Q: What does r2SCAN give for Nb$_6$RhAu (110) (Pm-3)?
A: The work function is 3.97 eV.

Q: What does r²SCAN+rVV10 give for SrAc$_5$Se$_8$ (I-4)?
A: The heat of formation is -2.36 eV per atom.

Task: estimate the PBEsol result for Ti$_3$Se$_4$ (P6$_3$/m).
Answer: V/N 20.7 A^3/atom

Task: estimate the r2SCAN result for LaIr$_2$Zn$_2$ (P4/mmm).
Answer: computed band gap E$_g$ 0.00 eV